hydroxylated α-cristobalite SiO2(101) (single silanols, 4.9 OH/nm²), C atom (bonded to H, 2 C and Mg; one of 7 alike) of intact adsorbed MgCp2, adsorbed at a surface density of 0.61 × 10¹⁴ per cm²; r2SCAN+rVV10 (remark: partly dissociated, with a bond stretched by over 18%); bond length C-H: 1.08 Å; shortest bond length C-C: 1.41 Å; longest bond length C-C: 1.42 Å; bond length C-Mg: 2.36 Å; height above the adsorbate-free surface's top heavy atom: 2.0 Å